First-principles data

MS-B86bl predicts that CuInSb [#107] (lattice fixed to that of AgInSb) has an electronic density of states near the Fermi level (within about 0.2 eV) of 0.452 states/eV per atom.
GGA-PBEsol predicts that CrFeNi6 [P4/mmm] has an electronic density of states near the Fermi level (within about 0.2 eV) of 1.011 states/eV per atom, a spin polarization around the Fermi energy of 15.96 % and a largest atomic spin magnetic moment of 2.914 μ_B.
GGA-PBEsol predicts that Hf3NiRh2 [P4/mmm] has an electronic density of states near the Fermi level (within about 0.2 eV) of 0.901 states/eV per atom.
DFT-LDA gives Ti3Nb3Ge2Si [P-62m] an electronic density of states near the Fermi level (within about 0.2 eV) of 0.806 states/eV per atom.